Computed values

Task: estimate the HSE06 result for a (11-20)-oriented hexagonal YScCS surface (P63mc) (film 8.9 angstroms in thickness).
Answer: electron affinity 3.18 eV

Task: estimate the r2SCAN result for a (11-20)-oriented trigonal Ga2BP3 surface (P3m1) (film 3.6 angstroms in thickness).
Answer: electron affinity 3.83 eV

Q: What does r2SCAN give for a (111)-oriented cubic Tl2PtCl6 surface (Fm-3m) (film 11.2 angstroms in thickness)?
A: The electron affinity is 5.08 eV.

Task: estimate the HSE06 result for a neutral bismuth monovacancy in a sheet of NiBi2F8 (calculated in a cell of 33 atoms) (remark: doubtful: the cell isn't fully relaxed).
Answer: electron affinity 7.32 eV

Q: What does HSE06 give for a sheet of In3GaSe3S?
A: The electron affinity is 4.17 eV.

Q: What does HSE06 give for a sheet of rhombohedral CaTlSCl (R3m) (2 layers thick) (remark: doubtful)?
A: The electron affinity is 6.12 eV.

Task: estimate the r2SCAN+rVV10 result for a (101)-oriented tetragonal SrGaAlSe4 surface (P4/nbm) (film 9.6 angstroms in thickness).
Answer: electron affinity 3.57 eV

Task: estimate the HSEsol result for a (001)-oriented monoclinic CsZnBr3 surface (C2/m) (film 11.6 angstroms in thickness).
Answer: electron affinity 2.07 eV

Q: What does r2SCAN give for a sheet of UO2F2?
A: The electron affinity is 6.41 eV.

Task: estimate the r2SCAN+D4 result for a (110)-oriented tetragonal CdSiP2 surface (I-42d) (film 10.0 angstroms in thickness).
Answer: electron affinity 4.37 eV

Q: What does PBEsol give for a (110)-oriented pyrite-type PbO2 surface (Pa-3) (film 7.6 angstroms in thickness)?
A: The electron affinity is 6.80 eV.

Task: estimate the HISS result for a (010) film of K2NaGaAs2 (roughly 7 angstroms thick).
Answer: electron affinity 1.07 eV

Q: What does HSE12s give for a sheet of HfZrTiS6 (Cm) (1 layer)?
A: The electron affinity is 5.33 eV.

Task: estimate the optPBE-vdW result for a (11-20) film of KIrS2 (thickness: approx. 11 Å, indexing: ordered cell, substitution: Ag for outermost K).
Answer: electron affinity 4.73 eV

Q: What does PBEsol give for a (010)-oriented orthorhombic Sr2MgSb2 surface (Cmc21) (film 8.8 angstroms in thickness)?
A: The electron affinity is 2.38 eV.

Q: What does HSE06 give for the (100) surface of Ag2GeS3 (Imm2) (3.8 Å film)?
A: The electron affinity is 3.27 eV.

Task: estimate the HSE06 result for a (100)-oriented tetragonal MgCuZn2Se4 surface (I-42m) (film 11.2 angstroms in thickness).
Answer: electron affinity 3.69 eV

Task: estimate the vdW-DF2 result for a (11-20)-oriented rhombohedral MgCdZn3Te5 surface (R3m) (film 4.4 angstroms in thickness).
Answer: electron affinity 3.66 eV

Q: What does r2SCAN give for a (001)-oriented monoclinic PbSeO4 surface (film 7.0 angstroms in thickness)?
A: The electron affinity is 3.87 eV.

Task: estimate the LDA result for a (101) film of BaCaAsF (approximately 8 Å thick, indexed in the unit cell of the ordered structure).
Answer: electron affinity 2.32 eV

Q: What does HSE06 give for a (100)-oriented orthorhombic MgSnO2 surface (Ama2) (film 14.5 angstroms in thickness)?
A: The electron affinity is 2.09 eV.

Task: estimate the HSE06 result for a (001) film of InI2 (t ≈ 11 Å, outermost I atoms replaced with Br).
Answer: electron affinity 3.84 eV

Task: estimate the r2SCAN result for the (001) surface of KAuS3 (C2/c) (13.8 Å film).
Answer: electron affinity 3.01 eV

Q: What does HSE06 give for phosphorus incorporated on the sulfur sublattice in a sheet of In2TeS (substitution level 1/9) (remark: doubtful)?
A: The electron affinity is 5.29 eV.